First-principles data

AlB2-type MgB2 in #191 by DFT-PBEsol (remark: without LO-TO splitting) -> ω_max(Γ) 692 1/cm
strontium lanthanum niobium oxide (SrLaNb2O6) in #121 by DFT-PBEsol (remark: without LO-TO splitting) -> ω_max(Γ) 687 1/cm
Mg-Ir-Cu compound Mg4IrCu in #97, at 5 gigapascals by DFT-HSE06 (remark: without LO-TO splitting) -> ω_max(Γ) 327 1/cm
titanium oxide (TiO2) in #12 by DFT-r2SCAN (remark: without LO-TO splitting) -> ω_max(Γ) 805 1/cm; vs lab value: TiO2 (rutile, P42/mnm): highest zone-centre phonon = 826 cm⁻¹ (single crystal, B2g mode)
yttrium silver gallium sulfide (YAg2GaS4) in #82 by DFT-HSE06 (remark: without LO-TO splitting) -> ω_max(Γ) 350 1/cm
CaF2-type NiSi2, (110)-plane biaxial strain: -1.5% by DFT-HSE06 (remark: without LO-TO splitting) -> ω_max(Γ) 358 1/cm
NiAu2Zn in Pmmm by MACE-MPA-0 (machine-learned potential) (remark: without LO-TO splitting) -> ω_max(Γ) 173 1/cm
Pd-Ag compound PdAg7 in #225 by MACE-MPA-0 (machine-learned potential) (remark: without LO-TO splitting) -> ω_max(Γ) 159 1/cm
potassium rhodium telluride (KRhTe2) in #164 by DFT-PBEsol (remark: without LO-TO splitting) -> ω_max(Γ) 205 1/cm
scandium zirconium gallium oxide (Sc2ZrGaO) in #123 by MACE-MPA-0 (machine-learned potential) (remark: without LO-TO splitting) -> ω_max(Γ) 474 1/cm
Mo-Ni compound MoNi5 in #65, at 2 gigapascals by DFT-HSE06 (remark: without LO-TO splitting) -> ω_max(Γ) 279 1/cm
RuB in P-6m2, +1% biaxial strain in the (10-10) plane by PET-OMAD-S (machine-learned potential) (remark: without LO-TO splitting) -> ω_max(Γ) 551 1/cm